Task: estimate the PBE result for BiK3S4 [Cmc21, No. 36].
Answer: hole mass (harmonic mean over directions) 1.446 m_e

Q: What does PBE give for In2AsO5 [P-1, No. 2] (remark: doubtful)?
A: The hole mass (harmonic mean over directions) is 1.877 m_e.

Task: estimate the LDA result for zirconium(IV) bromide [P2/c, No. 13] (remark: doubtful).
Answer: hole mass (harmonic mean over directions) 0.921 m_e

Q: What does r2SCAN give for SnGe2Si9 [P31m]?
A: The hole mass (harmonic mean over directions) is 0.205 m_e, the shear modulus (Hill average) is 61.05 GPa, the Young's modulus (Hill average) is 148.2 GPa, the highest zone-centre vibration of the computed cell is 483.4 cm⁻¹, the energy of mixing from SnSi3 and GeSi3 in the P3m1 structure is -2.913 meV/atom and the Poisson's ratio (Hill average) is 0.213.

Q: What does LDA give for ordered Sn0.25Ge0.5Si0.25O2 [Pm, No. 6]?
A: The hole mass (harmonic mean over directions) is 1.349 m_e.

Q: What does r2SCAN give for a sheet of MoSeTe [P63mc] (1 layer)?
A: The hole mass (harmonic mean over directions) is 0.758 m_e.

Task: estimate the PBE+SOC result for ordered CsBr0.5I0.5 [P4/mmm, No. 123] (remark: doubtful).
Answer: hole mass (harmonic mean over directions) 1.119 m_e

Q: What does PBE give for ordered In0.6Ga0.4P [I-4m2, No. 119]?
A: The hole mass (harmonic mean over directions) is 0.133 m_e, the shear modulus (Hill average) is 37.11 GPa, the Young's modulus (Hill average) is 93.57 GPa, the elastic constant C11 is 121.0 GPa, the elastic constant C12 is 24.81 GPa and the elastic constant C13 is 48.51 GPa.